DFT results

## ZrTiN2H2 (space group P4mm)
r²SCAN results
ΔH_mix relative to ZrNH (P4/nmm) and TiNH (P4/nmm): 30.66 meV atom⁻¹

## ZrTi₃N₄H₄ (space group I4mm, tetragonal)
PET-MAD-S 1.6 (machine-learned potential) results
remark: doubtful: the cell and its end members may not have kept one structure
ΔH_mix relative to ZrNH (P4/nmm) and TiNH (P4/nmm): 14.21 meV atom⁻¹